RaZrO3 in Pm-3m
functional: DFT-r2SCAN
volume: 15.3 Å³/atom

trigonal Ag₂ZrCl₆ in P3̄1m
functional: DFT-HSE06
calculated band gap: 3.52 eV

rhombohedral HgIn in R3̄m
functional: isotropic Eliashberg theory in r2SCAN
superconducting temperature by isotropic Eliashberg theory: 4.2 K
experiment: superconducting temperature 3.81 K

tetragonal Mg₂NiPtSb₂ in P4̄m2
functional: r2SCAN+rVV10
density: 7.81 g/cm³
energy above competing phases: 1 meV/atom
cohesive energy: 3.97 eV/atom
states at Fermi level: 0.37 per eV per atom

orthorhombic rubidium metatitanate in Cmcm
functional: DFT-r2SCAN
remark: without LO-TO splitting
top optical phonon: 795 cm-1

Ba2SrBr4Cl2 in Pm
functional: DFT-r2SCAN
energy of formation: -2.65 eV/atom

rhombohedral Li₅H₄F in R3m
functional: DFT-r2SCAN
electronic permittivity by r2SCAN: 2.72

monoclinic ordered Hg₀.₅Cd₀.₅I₂ in C2/m
functional: HSE06+D3
net moment: 0.00 μB/atom